porous organosilicate glass (SiCOH) with a CH3:Si ratio of 2:3 (Si27C18O45H54 model), reaction Si-CH3 + HBr → Si-Br + CH4 of one molecule with one Si-CH3 bond, one typical bond, r = 1.84 Å, θ(Si–C–X) = 110°/111°/111°, nearest neighbors of attacked Si: 3 O and 1 C, of leaving C: 3 H and 1 Si by r²SCAN on r²SCAN+rVV10 geometries (remark: the same calculation in r2SCAN+rVV10 missed its lab check on reaction energies; the glass is a bond-switching model) -> reaction energy (from the free gas and the empty glass, with the by-product removed to the gas, negative if favourable) -0.95 eV
the reaction SiHF2* → SiF2* + H* on Ir(100) by harmonic transition-state theory on rev-vdW-DF2 (remark: this method missed its lab check on barriers; the saddle is mainly another motion than the bond's breaking) -> log10 of the forward rate constant in s⁻¹ (200 °C) 12.1, log10 of the forward rate constant in s⁻¹ (300 °C) 12.1, log10 of the forward rate constant in s⁻¹ (400 °C) 12.2, log10 of the backward rate constant in s⁻¹ (300 °C, per site at unit coverages) 1.1
hydroxylated bixbyite In2O3(111), with 3.4 bridging OH per nm², reaction O-H* + InMe2(OiPr) → O-InMe(OiPr)* + CH4 (first ligand exchange), 1.78 nm² cell by r²SCAN+rVV10 -> zero-point correction to the activation barrier (from the adsorbed state) -0.14 eV, zero-point correction to the transition-state energy (relative to the separated reactants) -0.07 eV, zero-point correction to the adsorption energy before reaction 0.07 eV, zero-point correction to the reaction energy (from the separated reactants to the separated products) 0.00 eV
rock-salt MgO, Cd-on-Mg substitution, charge +1, spin 1/2, about D2h symmetry, nucleus: O with 5 Mg at 2.03 to 2.12 Å and 1 Cd at 2.22 Å, 3.08 Å from the atom with the most spin, mean of 2 alike by r²SCAN on HSE06 geometries (remark: in a test radical the isotropic part was over 25% off the all-electron value) -> isotropic ¹⁷O hyperfine coupling a 4.45 MHz, axial ¹⁷O hyperfine coupling b (A∥ = a + 2b) -0.61 MHz